compound, case, method, remark, result
CH2CHCHCHCHCH ring adsorbed on Mo(110), -, rev-vdW-DF2, -, net Bader charge on the adsorbate -1.02 e; work function change on adsorption (one adsorbate per 1.12 nm²) -0.83 eV; highest harmonic wavenumber of the adsorbate 3075 cm-1
MoI2 on (110)-oriented tetragonal MoSi2 with a mixed Mo/Si terminating layer, -, rev-vdW-DF2, -, net Bader charge on the adsorbate -0.54 e; work function change on adsorption (one adsorbate per 1.25 nm²) 0.17 eV; highest harmonic wavenumber of the adsorbate 235 cm-1
Ru(EtCp)2 adsorbed on Ru(0001) precovered with 10.1 H per nm², 1.59 nm² cell, rev-vdW-DF2, the search may have missed a lower arrangement of the layer, net Bader charge on the adsorbate 0.06 e; work function change on adsorption -1.32 eV; highest harmonic wavenumber of the adsorbate 3149 cm-1
RuCpEt(CO)2 adsorbed on bare Cu(111), "coverage 1.14 per nm², intact", r2SCAN+rVV10, -, net Bader charge on the adsorbate -0.05 e; work function change on adsorption -0.72 eV
"NH3 adsorbed at aminated monoclinic HfO2(001) (bridging NH2: 3.8 nm⁻², bridging OH: 3.8 nm⁻²)", "molecular adsorption, coverage 0.95 nm⁻²", r2SCAN+rVV10, "the surface is metastable, as it has a lower form", net Bader charge on the adsorbate 0.06 e; vacuum level shift on adsorption -0.60 eV
adsorbed CH3CCHC(CH3)O on Al/Ni-terminated NiAl(110), -, rev-vdW-DF2, -, net Bader charge on the adsorbate -1.99 e; work function change on adsorption (one adsorbate per 0.94 nm²) -0.57 eV; highest harmonic wavenumber of the adsorbate 3006 cm-1
SiHCl2 adsorbed on the Ir(111) surface, -, rev-vdW-DF2, -, net Bader charge on the adsorbate 0.43 e; work function change on adsorption (one adsorbate per 1.03 nm²) -0.15 eV; highest harmonic wavenumber of the adsorbate 2155 cm-1
"1,3-dimethylimidazol-2-ylidene adsorbed on amorphous SiO2 with 4.1 F per nm²", "coverage 0.69 per nm², intact", r2SCAN+rVV10, "one small patch, and a learned potential made the glass; the surface is metastable, as it has a lower form", net Bader charge on the adsorbate 0.13 e; vacuum level shift on adsorption -0.85 eV
CpH adsorbed on Rh(111) precovered with 7.9 CO per nm², surface cell area 1.01 nm², rev-vdW-DF2, -, net Bader charge on the adsorbate 0.17 e; work function change on adsorption -0.80 eV; highest harmonic wavenumber of the adsorbate 3122 cm-1
"atomic O adsorbed on 4H-SiC(0001), with one OH on each top Si atom", coverage 1.02 per nm², r2SCAN+rVV10, "an idealized termination; at best metastable, as a reacted form is lower in r2SCAN+rVV10", net Bader charge on the adsorbate -0.51 e; vacuum level shift on adsorption 0.48 eV; magnitude of the adsorbate's Hirshfeld spin moment 0.00 μB
"bis(1-dimethylamino-2-methyl-2-propoxo)nickel adsorbed on hydroxylated α-Al2O3(0001), with 15.3 bridging OH per nm²", "molecular adsorption, coverage 0.73 nm⁻²", r2SCAN+rVV10, -, net Bader charge on the adsorbate 0.01 e; vacuum level shift on adsorption -0.16 eV
adsorbed SiCl2OCH(CH3)2 on the Si termination of C49-TiSi2(021) (indexed with a < c < b), -, rev-vdW-DF2, -, net Bader charge on the adsorbate -0.39 e; work function change on adsorption (one adsorbate per 1.36 nm²) -0.39 eV; highest harmonic wavenumber of the adsorbate 3032 cm-1